HfZr2N (C2221)
functional: r²SCAN
magnetic moment: 0.00 Bohr magnetons per atom

YRh3Si2 (Imma)
functional: r²SCAN
magnetic moment: 0.00 Bohr magnetons per atom

Ca3SbI3 (I4132)
functional: r2SCAN+rVV10
magnetic moment: 0.00 Bohr magnetons per atom

ZnGaAlO4 (Imma)
functional: r²SCAN
magnetic moment: 0.00 Bohr magnetons per atom

ZnTe (F-43m)
functional: r2SCAN+rVV10
magnetic moment: 0.00 Bohr magnetons per atom

A15 Nb3Sb
functional: r²SCAN
magnetic moment: 0.00 Bohr magnetons per atom

YSc3O6 (P21/m)
functional: r²SCAN
magnetic moment: 0.00 Bohr magnetons per atom

BaBiO3 (Pm-3m)
functional: r²SCAN
magnetic moment: 0.00 Bohr magnetons per atom

BaY2Si2O7F2 (P-1)
functional: r²SCAN
magnetic moment: 0.00 Bohr magnetons per atom

stannite Cu2HgSiTe4 (I-42m)
functional: r2SCAN+rVV10
magnetic moment: 0.00 Bohr magnetons per atom

Sr2LuBiO6 (P21/c)
functional: r²SCAN
magnetic moment: 0.00 Bohr magnetons per atom

YCu2Ge2 (I4/mmm)
functional: r²SCAN
magnetic moment: 0.00 Bohr magnetons per atom

Rb2HfS3 (Pnma)
functional: r²SCAN
magnetic moment: 0.00 Bohr magnetons per atom

HfSn (P213)
functional: r²SCAN
magnetic moment: 0.00 Bohr magnetons per atom

Ti3N (R-3c)
functional: r²SCAN
magnetic moment: 0.00 Bohr magnetons per atom

Cd2ZnS3 (Imm2)
functional: r²SCAN
magnetic moment: 0.00 Bohr magnetons per atom

Ti3VC4 (Pm-3m)
functional: r²SCAN
magnetic moment: 0.00 Bohr magnetons per atom

La2O (P4/mmm)
functional: r²SCAN
magnetic moment: 0.00 Bohr magnetons per atom

body-centered cubic V
functional: r²SCAN
magnetic moment: 0.00 Bohr magnetons per atom

2H delafossite CuAlO2
functional: r²SCAN
magnetic moment: 0.00 Bohr magnetons per atom

AuBe5-type ZrNi5 (F-43m)
functional: r²SCAN
magnetic moment: 0.26 Bohr magnetons per atom

D022 WNi3
functional: r²SCAN
magnetic moment: 0.00 Bohr magnetons per atom

delta′-Ti2N
functional: r²SCAN
magnetic moment: 0.00 Bohr magnetons per atom

Zr2Ge2SbTe (P4mm)
functional: r2SCAN+rVV10
magnetic moment: 0.00 Bohr magnetons per atom

Ta5Sb4 (I4/m)
functional: r²SCAN
magnetic moment: 0.00 Bohr magnetons per atom

ScSe3 (Cmcm)
functional: r²SCAN
magnetic moment: 0.00 Bohr magnetons per atom

SbTe2 (P-3m1)
functional: r2SCAN+rVV10
magnetic moment: 0.00 Bohr magnetons per atom

zinc blende ZnS (F-43m)
functional: r²SCAN
magnetic moment: 0.00 Bohr magnetons per atom

La8Bi5Te (I-4)
functional: r²SCAN
magnetic moment: 0.29 Bohr magnetons per atom

WAl (P4/nmm)
functional: r²SCAN
magnetic moment: 0.00 Bohr magnetons per atom

CaC2O4 (Pmna)
functional: r2SCAN+rVV10
magnetic moment: 0.00 Bohr magnetons per atom

zinc blende ZnO
functional: r²SCAN
magnetic moment: 0.00 Bohr magnetons per atom
experimental value: ZnO (P63mc): saturation moment per atom = 0.0045 μB (298 K, defect-induced, 480 nm sputtered oxygen-tuned film; thicker films diamagnetic, SQUID magnetometry)